Simulation summary

hydroxylated monoclinic ZrO2(-111), with 4.5 bridging OH per nm², Cl atom (bonded to Si) of intact adsorbed SiH2Cl2, coverage 0.75 per nm² by r2SCAN on r2SCAN+rVV10 geometries (remark: at best metastable, as a reacted form is lower; a bond of the surface opens) => ground-state q_Bader(Cl) -0.77 e, final-state partial charge on Cl from Bader analysis, including the charge of the core hole 0.02 e, number of electrons gained by the adsorbate on core-hole formation from Bader analysis, which overestimates the charge transfer 0.18
adsorbate-free Ru(0001), Cl atom (bonded to Si, and to Ru of the surface; one of 2 alike) of intact adsorbed SiMe2Cl2, coverage 0.99 per nm² by r2SCAN on r2SCAN+rVV10 geometries (remark: at best metastable, as a reacted form is lower) => ground-state q_Bader(Cl) -0.74 e, final-state partial charge on Cl from Bader analysis, including the charge of the core hole -0.14 e, number of electrons gained by the adsorbate on core-hole formation from Bader analysis, which overestimates the charge transfer 0.43
clean (-111) face of HfO2 in the monoclinic phase, Cl atom (in Cl2Si; bonded to Si) of the adsorbed product of the step SiCl3* → SiCl2* + Cl* (earlier: Si2Cl6 dissociates at its bond to SiCl3; SiCl3 = trichlorosilyl), coverage 0.76 per nm² by r2SCAN on r2SCAN+rVV10 geometries (remark: the product may have lower forms) => ground-state q_Bader(Cl) -0.72 e, final-state partial charge on Cl from Bader analysis, including the charge of the core hole 0.04 e, number of electrons gained by the adsorbate on core-hole formation from Bader analysis, which overestimates the charge transfer 0.22
clean β-Si3N4(0001) slab, Cl atom (bonded to Si, and to Si of the surface; Cl-Si 2.22 Å, Cl-surface Si 2.25 Å; one of 2 alike) of intact adsorbed SiHCl3, coverage 0.67 per nm² by r2SCAN on r2SCAN+rVV10 geometries (remark: the surface is metastable, as it has a lower form; at best metastable, as a reacted form is lower) => ground-state q_Bader(Cl) -0.76 e, final-state partial charge on Cl from Bader analysis, including the charge of the core hole -0.06 e, number of electrons gained by the adsorbate on core-hole formation from Bader analysis, which overestimates the charge transfer 0.25, range of initial-state Cl 2p3/2 core-level shifts among like atoms (max − min) 0.26 eV
hydroxylated (0001) slab of hexagonal La2O3 (OH coverage: 10.0 nm⁻²), Cl atom (bonded to Hf) of intact adsorbed HfCl4, coverage 0.83 per nm² by r2SCAN on r2SCAN+rVV10 geometries (remark: one of several forms of this termination; the surface is metastable, as it has a lower form; a bond of the surface opens) => ground-state q_Bader(Cl) -0.70 e